Computed values

Formula & Symmetry & Case & Functional & Result \\
\hline
orthorhombic Ba$_2$Pd$_3$AgIn$_4$ & C222 & - & r²SCAN & unit-cell edge length a 6.922 Å; b 6.943 Å; length of lattice vector c 10.51 Å \\
orthorhombic ZnGeO$_3$ & Pnma & copper dopant on a zinc site (Cu$_{Zn}$), 1 of 8 replaced & r²SCAN & unit-cell edge length a 5.084 Å; b 7.273 Å; length of lattice vector c 5.014 Å; average distance from the dopant site to its 4 nearest neighbors 2.010 Å; change in cell volume per atom 0.082 % \\
rhombohedral ordered Zr$_{0.375}$Ti$_{0.625}$N & R$\bar{3}$m & carbon dopant on a nitrogen site (C$_{N}$) (site 3 of 4), C doping level: 12.5% & r²SCAN & unit-cell edge length a 3.105 Å; length of lattice vector c 60.65 Å; average distance from the dopant site to its 6 nearest neighbors 2.153 Å; change in cell volume per atom 0.945 % \\
beta-Ga2O3 & C2/m & Se substituting for Ga (6-fold site), 1 in 16 & r²SCAN & unit-cell edge length a 12.38 Å; b 3.075 Å; length of lattice vector c 5.865 Å; average distance from the dopant site to its 6 nearest neighbors 2.091 Å; change in cell volume per atom 3.346 % \\
monoclinic Pb$_3$Sn$_3$Se$_2$Te$_4$ & C2/m & - & r²SCAN & unit-cell edge length a 19.61 Å; b 4.470 Å; length of lattice vector c 9.008 Å; interaxial angle β in the conventional cell 103.9 ° \\
tetragonal Sc$_4$ZrRh$_5$ & P4/mmm & - & r²SCAN & unit-cell edge length a 3.247 Å; length of lattice vector c 15.98 Å \\
Y3Rh2Sn & P4/mmm & - & r²SCAN & unit-cell edge length a 3.424 Å; length of lattice vector c 11.36 Å; ρ 7.373 g/cm³; mean distance to the closest neighbouring atom 3.011 Å; shortest interatomic distance 2.943 Å \\
tetragonal Pd$_2$Cu & I4/mmm & - & r²SCAN & unit-cell edge length a 2.733 Å; length of lattice vector c 11.09 Å \\